Calculated properties

r2SCAN molecular dynamics gives one impact of a neutral 50 eV Ar atom on reconstructed F-terminated amorphous SiO$_{2}$ (incident along the surface normal, aim point 0.1 Å from the topmost Si, trajectory 0.89 Å from F (0.8 Å above the top) and 0.10 Å from Si (0.4 Å below the top), T = 0 K) (remark: one trajectory, not a mean; a learned potential made the glass) a kinetic energy of the retained atoms at the end of the 311 fs run of 12.38 eV, a final potential energy gain after 311 fs of 17.29 eV and a total energy absorbed by the damping that represents the bulk at the final time of 311 fs of 15.51 eV.

r2SCAN+rVV10 gives a Br atom (bonded to 2 Hf of the surface) of reacted SiBr4 (split into Br3Si (on Hf and O) and Br (on Hf)) on clean ($\bar{1}$11) face of HfO$_{2}$ in the monoclinic phase (adsorbed at an areal density of 0.76/nm²) (remark: other products may be lower) a distance from Br to the nearest surface Hf atom of 2.69 Å, a longest Br–Hf bond length to the surface of 3.27 Å and a vertical distance above the highest heavy atom of the adsorbate-free surface of 1.1 Å.